Calculated properties

When the 24 Zn atoms in a-InGaZnO4 (cooling rate 3 K/ps) (no defects, quench #5) is calculated with DFT-r2SCAN (remark: such values missed their lab check; a learned potential made the glass), the mean absolute ⁶⁷Zn quadrupolar coupling constant C_Q over all sites is 21.9 MHz, the magnitude of the ⁶⁷Zn quadrupole coupling constant C_Q averaged over the 15 atoms with 4 O nearest neighbors is 23.0 MHz and the magnitude of the ⁶⁷Zn quadrupole coupling constant C_Q averaged over the 9 atoms with 5 O nearest neighbors is 19.9 MHz.
We ran LAK on r2SCAN geometries on the 14 Zn atoms in amorphous In-Ga-Zn oxide (In:Ga:Zn = 2:2:1) (defect-free, quenched sample 6) (remark: such values missed their lab check; a learned potential made the glass) and found that its mean absolute ⁶⁷Zn quadrupolar coupling constant C_Q over all sites is 20.7 MHz, its magnitude of the ⁶⁷Zn quadrupole coupling constant C_Q averaged over the 8 atoms with 4 O nearest neighbors is 20.2 MHz and its magnitude of the ⁶⁷Zn quadrupole coupling constant C_Q averaged over the 5 atoms with 5 O nearest neighbors is 22.4 MHz.